Computed values

We ran BLYP on MgZnO2 [P3m1, trigonal] and found that its calculated largest spacing between adjacent energy levels near the Fermi level is 1.900 eV and its calculated energy of the lowest unoccupied state relative to the highest occupied state is 1.900 eV. As measured, Mg0.5Zn0.5O (alloy) has a band gap of 4.5 eV (film).

When InGaTe2 [P-6m2, hexagonal] is calculated with PBE+D3(BJ), the calculated largest spacing between adjacent energy levels near the Fermi level is 0.231 eV and the calculated energy of the lowest unoccupied state relative to the highest occupied state is 0.231 eV.

We ran DFT (PBEsol) on Ge replacing Al (GeAl) in InAl3As4 [P-43m, cubic] (1 in 12) and found that its calculated largest spacing between adjacent energy levels near the Fermi level is 0.613 eV and its calculated energy of the lowest unoccupied state relative to the highest occupied state is 0.000 eV.

We ran HSE06@PBE on C substituting for N (site 1 of 6) in InGaAl4N6 [Cm] (1 in 24) and found that its calculated largest spacing between adjacent energy levels near the Fermi level is 2.059 eV, its calculated energy of the lowest unoccupied state relative to the highest occupied state is 1.319 eV, its net spin magnetization integrated over the cell is 1 Bohr magnetons and its maximum local spin moment is 0.176 Bohr magnetons.